Calculations on the (101) surface of RuNi (P4/mmm) (4.2 Å film) with DFT (PBE) yield a work function of 5.15 eV.
Calculations on an Ir1 Pd2(0 1 0) slab (Cmmm) (d<sub>slab</sub> = 5.8 Å) with DFT (PBE) yield a work function of 5.26 eV.